DFT results

lone Na adatom on a suspended 1H-MoS2 sheet, one layer thick, strained 4% in biaxial tension, with two nearest S vacancies on opposite surfaces, as adsorbed by r2SCAN+rVV10 (remark: this method missed its lab check) -> distance from the sheet's mid-plane 2.82 Å
one Ar atom on free-standing graphene with a 16-atom hole (four rings, fused as in pyrene) whose 10 rim atoms are replaced by O, in its physisorption well by r2SCAN+rVV10 -> distance from the sheet's mid-plane 1.55 Å, lateral distance from the defect's centre 1.67 Å, Bader charge of Ar 0.00 e, shortest distance from the guest Ar to the sheet's O 3.42 Å, largest displacement of an atom of the sheet 0.00 Å, net spin moment 0.00 μB